DFT-r2SCAN predicts that BaHf2N3 (space group P63/mmc) has a magnetic moment per atom of 0.0 μ_B/atom.

DFT-r2SCAN predicts that Pt8Zn (space group P-3m1) has a magnetic moment per atom of 0.0 μ_B/atom.

DFT-r2SCAN gives trigonal Zr$_3$TaPb$_2$C$_3$ (space group P3m1) a magnetic moment per atom of 0.0 μ_B/atom.

DFT-HSE06 predicts that monoclinic CaAl$_3$BO$_7$ (space group P2$_1$/c) has a magnetic moment per atom of 0.0 μ_B/atom.

DFT-r2SCAN gives monoclinic Ti$_6$CN$_5$ (space group C2/m) a magnetic moment per atom of 0.0 μ_B/atom.

r²SCAN+rVV10 gives tetragonal BiTa$_6$O$_{10}$(AsO$_4$)$_5$ (space group P$\bar{4}$) a magnetic moment per atom of 0.0 μ_B/atom.

DFT-r2SCAN predicts that tetragonal MgPdAu$_2$ (space group P4/mmm) has a magnetic moment per atom of 0.0 μ_B/atom.

DFT-r2SCAN predicts that Zr23O4N28 (space group C2/m) has a magnetic moment per atom of 0.0 μ_B/atom.

DFT-r2SCAN predicts that Ti4ReN5 (space group I4/m) (remark: the magnetic order is undecided) has a magnetic moment per atom of 0.0 μ_B/atom.

r²SCAN+rVV10 gives tetragonal SrCu$_2$O$_2$ (space group I4$_1$/amd) a magnetic moment per atom of 0.0 μ_B/atom.

DFT-r2SCAN gives Dy3Ni13B2 (space group P6/mmm) (remark: 4f moments left out; the magnetic order is undecided) a magnetic moment per atom of 0.0 μ_B/atom.

r²SCANh predicts that monoclinic Si$_{15}$C$_{16}$P (space group Pm) has a magnetic moment per atom of 0.0 μ_B/atom.

DFT-r2SCAN predicts that tetragonal CsRbBa$_2$Hf$_2$Ta$_2$O$_{12}$ (space group P$\bar{4}$m2) has a magnetic moment per atom of 0.0 μ_B/atom.

DFT-r2SCAN predicts that TbCu4Cd (space group F-43m) (remark: 4f moments left out) has a magnetic moment per atom of 0.0 μ_B/atom.

DFT-HSE06 predicts that trigonal Y$_3$Ta$_7$O$_{22}$ (space group P$\bar{3}$1c) has a magnetic moment per atom of 0.0 μ_B/atom.

DFT-HSE06 gives triclinic Al$_7$TiV$_7$BO$_{28}$ (space group P1) (remark: the magnetic order is undecided) a magnetic moment per atom of 0.1 μ_B/atom.